DFT results

GGA-PBEsol predicts that tetragonal Hf<sub>4</sub>MgN<sub>5</sub> [I4/m, no. 87] has a compression modulus of 259 GPa.

r²SCAN gives rhombohedral BaBi<sub>2</sub>Pb<sub>2</sub> [R-3m, no. 166] a compression modulus of 28 GPa.

r²SCAN predicts that CoGa2Al6 [P-62m] has a compression modulus of 87 GPa.

r²SCAN gives Tm3Pd8Sb4 [Fm-3m] a compression modulus of 130 GPa.

r²SCAN gives RbCaAs [P4/nmm] a compression modulus of 23 GPa.

r2SCAN+rVV10 gives orthorhombic GeSc [Cmcm, no. 63] a compression modulus of 100 GPa.

r²SCAN predicts that monoclinic ISe<sub>15</sub>V<sub>16</sub> [Cm, no. 8] has a compression modulus of 81 GPa.

r²SCAN predicts that tetragonal Co<sub>2</sub>N [P4/mmm, no. 123] has a compression modulus of 205 GPa.

r²SCAN predicts that W2Al [P-3m1] has a compression modulus of 243 GPa.

r²SCAN gives cubic Mg<sub>3</sub>NSb [Pm-3m, no. 221] a compression modulus of 86 GPa.

r²SCAN gives Ca3Rh4Ge4 [I-43m] a compression modulus of 112 GPa.

r²SCAN gives HoNi5Zn7 [Imm2] a compression modulus of 134 GPa.